Simulation summary

[r²SCAN] Mo₂NiRu (space group No. 59), V_Ni[0]: change of the net moment by a vacancy = 0.00 μB
[r²SCAN] MgGaI3 (space group Pnma), neutral Ga vacancy: change of the net moment by a vacancy = 1 μB
[r²SCAN] clinopyroxene ZnSiO3 (space group C2/c), neutral O vacancy: change of the net moment by a vacancy = 0.00 μB
[HSE06+D3] Y2Sn3S6 (space group C2/m), neutral S vacancy: change of the net moment by a vacancy = 0.00 μB
[r2SCAN+U] Li3MnScTiO6 (space group C2), neutral O vacancy: change of the net moment by a vacancy = 0.00 μB
[r2SCAN+rVV10] sodium bismuth sulfide (space group No. 141), V_Bi[0]: change of the net moment by a vacancy = 0.60 μB
[r2SCANh] Si2AsH4 (space group R-3), neutral Si vacancy: change of the net moment by a vacancy = 0.00 μB
[r²SCAN] pyrochlore Lu2Ge2O7 (space group Fd-3m), neutral O vacancy: change of the net moment by a vacancy = 0.00 μB
[r²SCAN] KWO₃ (space group No. 221), V_O[0]: change of the net moment by a vacancy = 0.00 μB
[r²SCAN] Co4PdGa2Al3 (space group P4/mmm), neutral Ga vacancy: change of the net moment by a vacancy = 0.00 μB
[r²SCAN] TiRuO4 (space group Cmmm), neutral O vacancy: change of the net moment by a vacancy = 0.01 μB
[r2SCAN+rVV10] YGaSe₂ (space group No. 166), V_Se[0]: change of the net moment by a vacancy = 0.00 μB
[r²SCAN] ZrAuGa (space group P63mc), neutral Ga vacancy: change of the net moment by a vacancy = 0.00 μB
[r2SCAN+U] CaNiFeO(PO₄)₂ (space group No. 62), V_Ni[0]: change of the net moment by a vacancy = 2 μB
[r²SCAN] TiV₂C₂ (space group No. 166), Vac_C[0]: change of the net moment by a vacancy = 0.00 μB
[r2SCAN+rVV10] K₁₂Hg₂AsTe₅ (space group No. 166), V_Te[0]: change of the net moment by a vacancy = 0.61 μB
[r²SCAN] AgCuO2 (space group R-3m), neutral O vacancy: change of the net moment by a vacancy = 3.98 μB
[r2SCAN+rVV10] Ba₄Sr₁₂LaAsS₁₆ (space group No. 2), V_S[0]: change of the net moment by a vacancy = 0.00 μB
[r²SCAN] Sr₄SiSe₂ (space group No. 122), V_Se[0]: change of the net moment by a vacancy = 0.00 μB
[r²SCAN] RaTaO₃ (space group No. 221), V_O[0]: change of the net moment by a vacancy = 0.00 μB
[r2SCAN+rVV10] Mg2NiN2 (space group R-3m), neutral Mg vacancy: change of the net moment by a vacancy = 2 μB
[r²SCAN] Ca₄Ru₆O₁₉ (space group No. 197), V_O[0]: change of the net moment by a vacancy = 1.99 μB
[r²SCAN] Sr₆YPd₁₇ (space group No. 160), V_Pd[0]: change of the net moment by a vacancy = 0.00 μB
[r²SCAN] Ca₂HfTiO₆ (space group No. 146), V_O[0]: change of the net moment by a vacancy = 0.00 μB
[r2SCAN+rVV10] Ag₂HgSnTe₂S₂ (space group No. 5), V_Ag[0]: change of the net moment by a vacancy = 0.00 μB
[r2SCAN+rVV10] MgGe₂Te₂ (space group No. 164), V_Ge[0]: change of the net moment by a vacancy = 0.00 μB
[r2SCAN+rVV10] CsAcTe₂ (space group No. 227), V_Te[0]: change of the net moment by a vacancy = 0.83 μB
[r²SCAN] GdNi₃ (space group No. 156), V_Ni[0]: change of the net moment by a vacancy = 0.98 μB
[r²SCAN] MgZrN₂ (space group No. 227), V_N[0]: change of the net moment by a vacancy = 0.00 μB
[r²SCAN] Y2CoOs3Si4 (space group P42/nnm), neutral Y vacancy: change of the net moment by a vacancy = 0.00 μB
[r²SCAN] B2 cobalt aluminide, V_Co[0]: change of the net moment by a vacancy = 1.66 μB
[r2SCAN+rVV10] La₂ZrS₅ (space group No. 62), V_S[0]: change of the net moment by a vacancy = 0.00 μB